Computed values

At the DFT-HSE06 level, BaSrCaF$_{6}$ in Imm2, No. 44 (remark: doubtful: it includes the strain energy of another functional's geometry) shows an energy of mixing from Ba2CaF6 and Sr2CaF6 in the Immm structure of 9.003 meV/atom.